Simulation summary

ZnPbP$_{2}$ (I$\bar{4}$2d, no. 122) (+1% biaxial strain in the (001) plane) was studied in r2SCAN+rVV10, where its volume equals 23.8 Å³ per atom.
HfPtSi (F$\bar{4}$3m, no. 216) was studied in PBE0, where its calculated smallest direct gap equals 3.682 eV.
B2 rhodium aluminide (Pm$\bar{3}$m, no. 221) (+2% uniaxial strain along [110]) was studied in AM05 (remark: without LO-TO splitting), where its highest zone-center phonon frequency equals 309 cm⁻¹.
Within DFT-PBEsol, SrCu$_{2}$GeP (I4mm, no. 107) (on the lattice of SrPd2GeP) is found to have a density of states within about 0.2 eV of the Fermi level of 0.281 states/eV per atom, a Drude plasma energy (mean over directions) of 4.399 eV, a Drude plasma energy (in the basal plane) of 4.531 eV, a Drude plasma energy (along c) of 4.125 eV, a resistivity times mean free path, ρλ (mean over directions) of 18.26 10⁻¹⁶ Ω m² and a resistivity times mean free path, ρλ (in the basal plane) of 17.61 10⁻¹⁶ Ω m².
zirconium germanate (Cmmm, no. 65) (-0.75% biaxial strain in the (001) plane) was studied in DFT-HSE06, where its lattice constant a equals 6.456 Å, its lattice constant b equals 6.614 Å, its lattice constant c equals 3.075 Å, its density equals 5.763 g/cm³, its mean distance to the nearest neighbour equals 1.926 Å and its shortest distance from O to its first shell of neighbours equals 1.862 Å.
Na$_{2}$SnGeCl$_{6}$ (R3, no. 146) was studied in PET-MAD-S 1.6 (machine-learned potential), where its bulk modulus equals 7 GPa.
Within DFT (LDA), HfSnO$_{4}$ (Cmmm, no. 65) (at 3 GPa) is found to have a calculated smallest direct gap of 2.361 eV.
Within AM05+SOC, TaCrIr10 (C2/m) is found to have a net magnetic moment of 0.07 μB per atom.
ScRhIr2 (P4/mmm) was studied in DFT-r2SCAN, where its lowest optical phonon at the zone centre (negative if imaginary) equals 119.1 cm⁻¹.
Pb$_{2}$WO$_{5}$ (C2/c, no. 15) was studied in DFT-PBEsol, where its mean electronic relative permittivity equals 8.107 and its long-wavelength refractive index (mean over directions) equals 2.847.
Within DFT-r2SCAN, BePb4SSe4 (R3m) is found to have a volume of 32.3 Å³ per atom.
BeCdO$_{2}$ (I$\bar{4}$2d, no. 122) (-2% uniaxial strain along [100]) was studied in PBEsol on HSE06 bands with spin–orbit coupling, where its electron mobility at 300 K (mean over directions) equals 120.4 cm²/(V s), its electron mobility at 300 K (along the stress) equals 131.4 cm²/(V s) and its electron mobility at 300 K (across the stress, on average) equals 114.8 cm²/(V s).